Computed values

Ta10NbPd (No. 123) by PBEsol → bulk modulus 210 GPa
La4Co3Si3 (No. 38) by r2SCAN → bulk modulus 48 GPa
CsTa8B2Te8 (No. 83) by r2SCAN → bulk modulus 28 GPa
RuOF2 (No. 9) by r2SCAN → bulk modulus 63 GPa
V2W (No. 69) by r2SCAN → bulk modulus 234 GPa
RuSn4Te2 (No. 164) by PBEsol → bulk modulus 49 GPa
NaTlF4 (No. 143) by r2SCAN+rVV10 → bulk modulus 91 GPa
In4Nb3O6 (No. 11) by r2SCAN+rVV10 → bulk modulus 89 GPa
AlSeI (No. 62) by r2SCAN+rVV10 → bulk modulus 18 GPa
K2Nb3O6 (No. 193) by r2SCAN → bulk modulus 126 GPa
ZrVSi (P4/nmm) by r2SCAN → bulk modulus 155 GPa
La8O10F3 (No. 166) by r2SCAN → bulk modulus 106 GPa
TaCu3Po3Se (No. 160) by r2SCAN → bulk modulus 34 GPa
CsTlZnB2O5 (No. 1) by r2SCAN → bulk modulus 30 GPa
BaMg3ZnTe5 (No. 198) by r2SCAN → bulk modulus 32 GPa
HfTi2TaNbC5 (No. 8) by r2SCAN → bulk modulus 282 GPa
Fe2Ga3 (No. 164) by r2SCAN → bulk modulus 108 GPa
Li2PtSn (F-43m) by r2SCAN+rVV10 → bulk modulus 92 GPa
orthorhombic BaNi2P4 by r2SCAN → bulk modulus 107 GPa
CaNi12Ge3As4 (P-6) by PBEsol → bulk modulus 145 GPa
La2RuAl3 (No. 194) by r2SCAN → bulk modulus 83 GPa
Li7Hf14N18 (No. 12) by r2SCAN → bulk modulus 194 GPa
ScTi5N4 (Pmmm) by r2SCAN → bulk modulus 196 GPa
CaSn(BO3)2 (R-3) by r2SCAN → bulk modulus 129 GPa